When the gas-phase dissociative ionization e⁻ + SiPh → Si + Ph⁺ + 2 e⁻ is calculated with CCSD(T)//ωB97X-D3(BJ) (remark: not checked against measurements), the thermochemical threshold energy at 0 K is 11.77 eV. We ran r²SCAN+rVV10//rev-vdW-DF2 on IrO(acac) on Ir(211) (acac: acetylacetonate) (remark: the same calculation in rev-vdW-DF2 missed its lab check) and found that its formation energy (against Ir(s), CH4(g), H2O(g) and H2(g)) is 4.35 eV. When wurtzite GaN with 12.5% Ca and 12.5% Ti on the cation sublattice (fully relaxed Ga<sub>36</sub>Ca<sub>6</sub>Ti<sub>6</sub>N<sub>48</sub> supercell, one special quasi-random structure) is calculated with HSE06 (remark: not checked against measurements), the lattice constant a is 3.279 Å and the lattice constant c is 5.227 Å. When a Sb atom occupying a Si lattice site (Sb<sub>Si</sub>) in alpha-quartz silica (spin state with total moment 1 μB for defect charge 0 and 0 μB for defect charge -1, metastable form of the defect at charge 0) is calculated with r²SCAN + one-dimensional multiphonon theory with HSE06 coupling (remark: such values missed their lab check badly, and real capture can be far faster), the direct multiphonon capture cross-section at 300 K (electron capture at charge 0) is 1.2e-19 cm². When the 13 O atoms (those within 4 Å of the defect) at an O vacancy holding one H (charge +1; as H on metal; the missing O was bonded to 1 In and 2 Zn; nearest metals Zn at 1.9 Å, In at 2.1 Å, Zn at 2.4 Å, Zn at 3.0 Å and Zn at 3.0 Å) in amorphous In-Ga-Zn-O (In:Ga:Zn = 1:3:6) is calculated with r2SCAN (remark: not checked against measurements; a learned potential made the glass; without the cell's charged background, about 0.2 eV higher per unit of positive charge), the mean initial-state O 1s binding-energy shift (relative to the same atoms without the defect) is 0.20 eV. When a substitutional Fe impurity (Fe<sub>Cu</sub>) in fcc copper is calculated with r2SCAN (remark: the same calculation in PBEsol missed its lab check), the relaxation volume is 1.3 Å³, the slope of the formation energy with tensile biaxial strain in the (111) plane is -17 meV/% and the slope of the formation energy with tensile strain under uniaxial stress along [100] is -2 meV/%. We ran PBE0-D3(BJ)//ωB97X-D3(BJ) on the formation of NbBr<sub>4</sub> and SiBrCl<sub>3</sub> from NbBr<sub>5</sub> and SiCl<sub>3</sub> via gas-phase abstraction (remark: the same calculation in ωB97M-V missed its lab check on transition metals' reaction enthalpies) and found that its reaction enthalpy at 298 K is -165.6 kJ/mol. When gaseous La(NH2)⁻ (doublet, anion of: amidolanthanum) is calculated with ωB97X-D3(BJ), the La-N distance is 2.307 Å. We ran LC-ωPBE on threefold-coordinated Si atom bonded to two Si and one O, close to the interface of HfO<sub>2</sub>/SiO<sub>2</sub> on Si(001) (0.6 Å into the Si from interface 1, the upper (001) face of Si against SiO2, total charge 0, reaction: Si• + HF → Si-F + H) (remark: one path at one site in one model; the molecule starts bonded to another atom; the released atom ends up bonded, not free; not checked against measurements) and found that its forward barrier is 2.12 eV and its reaction energy (final less initial state) is 0.17 eV. When the etch step (*Si)3Si• + HBr(g) → (*Si)3SiBr + H(g) (the dangling bond taking Br from HBr) on Si(111):H (1 H per top Si) (1.15 nm² surface cell) is calculated with r²SCAN+rVV10, the change in the cell's outward dipole (at the transition state, from the surface before the step) is -0.17 e Å, the Hirshfeld charge of the reacting Si atom (at the transition state) is 0.06 e, the Hirshfeld charge of the reacting Br atom (at the transition state) is -0.06 e, the Hirshfeld charge of the reacting H atom (at the transition state) is -0.02 e and the change in the cell's outward dipole (after the step, with any gaseous product gone, from the surface before the step) is -0.11 e Å. We ran HSE06 on r²SCAN geometries on an In atom (bonded to 5 O; 2.99 Å from the defect) at interstitial H (charge -1; as H on metal; nearest metals Zn at 1.7 Å, Zn at 1.8 Å, Zn at 2.9 Å, In at 3.0 Å and Ga at 3.6 Å) in amorphous InGaZnO4 of low density (5.24 g/cm³) (remark: such values missed their lab check, which had only other elements; a learned potential made the glass; usually not the lowest form at this charge; includes a lasting rearrangement of the glass) and found that its quadrupole coupling C_Q of ¹¹⁵In is -422 MHz. We ran r²SCAN+rVV10 on a 6-atom Ir cluster on bare α-MoO3(010) (unreacted with the surface) (remark: this method missed its lab check; the flat form isn't level) and found that its energy of the heaped or upright form less the flat-lying form is -0.09 eV.